Computed values

fluorinated α-Al2O3(1-102), with 8.2 terminal F and 8.2 bridging F per nm², recoil ejection of F from the surface, T = 0 K, cell area A = 1.22 nm², E$_{recoil}$ = 8.636 eV, outward and ⊥ surface, F bound to 1 surface Al, height −0.01 Å relative to the topmost atom, single trajectory by r2SCAN molecular dynamics => rise of the F (at 6 fs) 0.53 Å, rise of the F (at 13.19 fs) 1.06 Å, rise of the F (at 20.64 fs) 1.50 Å, rise of the F (at 32 fs) 2.02 Å, rise of the F (at 46.33 fs) 2.54 Å, rise of the F (at 63.42 fs) 3.06 Å